trigonal Ga₂ZnPd₂Y (P3̄m1, No. 164), (101̄0) slab, 11.0 Å thin film by r2SCAN+SOC -> work function 4.43 eV
rhombohedral NbTlBa₂O₆ (R3̄, No. 148) by optB88-vdW -> calculated widest gap near the Fermi level 2.174 eV, calculated gap between filled and empty levels 2.174 eV